Computed values

Within HSE06, Ge on Si's site next to N on O's site in alpha-quartz SiO2 [P3221] (charge 0, spin 1/2, about C1 symmetry, nucleus: O with 2 Si at 1.61 Å, 2.67 Å from the atom with the most spin) is found to have an atomic p spin population ρ_p (PAW sphere) of 0.031 electrons.